Formula; Symmetry; System; Functional; Electron affinity (EA) [eV]
GeSc2Te4; I-4m2; (100) face, film thickness 14.6 Å; DFT-PBEsol; 4.37